a collision-limit estimate on r²SCAN-D4//PBE0-D3(BJ) run on gas-phase reaction W(CO)5(thf) → W(CO)4(thf) + CO, thf: tetrahydrofuran (remark: not checked against measurements) finished: log10(k∞,max/s⁻¹) at 200 °C = -1.4, log10(k∞,max/s⁻¹) at 300 °C = 2.0, log10(k∞,max/s⁻¹) at 400 °C = 4.3
a collision-limit estimate on ωB97M(2)//PBE0-D3(BJ) run on gas-phase reaction Zn(MeCp)2 → Zn(MeCp) + MeCp (remark: not checked against measurements) finished: log10(k∞,max/s⁻¹) at 200 °C = -7.6, log10(k∞,max/s⁻¹) at 300 °C = -2.8, log10(k∞,max/s⁻¹) at 400 °C = 0.6
a collision-limit estimate on ωB97M(2)//PBE0-D3(BJ) run on gas-phase reaction InMe2F → InMe2 + F (remark: not checked against measurements) finished: log10(k∞,max/s⁻¹) at 200 °C = -39.0, log10(k∞,max/s⁻¹) at 300 °C = -29.3, log10(k∞,max/s⁻¹) at 400 °C = -22.4
a collision-limit estimate on ωB97M-V//PBE0-D3(BJ) run on gas-phase reaction PtCpMe3 → PtMe3 + Cp (remark: not checked against measurements) finished: log10(k∞,max/s⁻¹) at 200 °C = -13.1, log10(k∞,max/s⁻¹) at 300 °C = -7.2, log10(k∞,max/s⁻¹) at 400 °C = -3.0